{"compound": "ordered Sn₁.₅Ge₀.₅C", "space_group": "P3m1", "method": "r2SCAN", "density [g/cm³]": 6.306, "mean distance to the nearest neighbour [Å]": 2.267, "lattice constant a [Å]": 3.795, "lattice constant c [Å]": 9.562, "mean distance from the Sn site to its first shell of neighbours [Å]": 2.266}
{"compound": "TaReS₂Se₂", "space_group": "P6̄m2", "method": "PBE+D3(BJ)", "density [g/cm³]": 8.760, "mean distance to the nearest neighbour [Å]": 2.491, "lattice constant a [Å]": 3.294, "lattice constant c [Å]": 11.88, "mean distance from the Re site to its 6 nearest neighbours [Å]": 2.516}
{"compound": "Ti₂NiCu", "space_group": "P4/mmm", "method": "PBEsol", "density [g/cm³]": 6.691, "mean distance to the nearest neighbour [Å]": 2.587, "lattice constant a [Å]": 2.984, "lattice constant c [Å]": 6.077, "mean distance from the Ni site to its 8 nearest neighbours [Å]": 2.574}
{"compound": "ordered Hf₀.₅Zr₀.₅SiO₄", "space_group": "P4̄m2", "method": "PBE", "density [g/cm³]": 5.997, "mean distance to the nearest neighbour [Å]": 1.881, "lattice constant a [Å]": 3.329, "lattice constant c [Å]": 11.34, "mean distance from the Si site to its 4 nearest neighbours [Å]": 1.814}
{"compound": "ordered BeZnS₁.₅Se₀.₅", "space_group": "P3m1", "method": "PBEsol", "density [g/cm³]": 3.865, "mean distance to the nearest neighbour [Å]": 2.204, "lattice constant a [Å]": 3.655, "lattice constant c [Å]": 12.03, "mean distance from the Be site to its 4 nearest neighbours [Å]": 2.203}
{"compound": "CoPd₃", "space_group": "Pm3̄m", "method": "PBE", "density [g/cm³]": 10.87, "mean distance to the nearest neighbour [Å]": 2.733, "lattice constant a [Å]": 3.866, "mean distance from the Co site to its 12 nearest neighbours [Å]": 2.733}
{"compound": "ordered Mg₀.₂Cd₀.₈Te", "space_group": "I4̄m2", "method": "PBEsol", "density [g/cm³]": 5.423, "mean distance to the nearest neighbour [Å]": 2.804, "lattice constant a [Å]": 4.591, "lattice constant c [Å]": 32.31, "mean distance from the Te site to its 4 nearest neighbours [Å]": 2.807}
{"compound": "BeHgZn₂Te₄", "space_group": "P4̄m2", "system": "ordering with Pmm2 symmetry, 57% of pairs unlike", "method": "PBEsol", "density [g/cm³]": 6.319, "mean distance to the nearest neighbour [Å]": 2.591}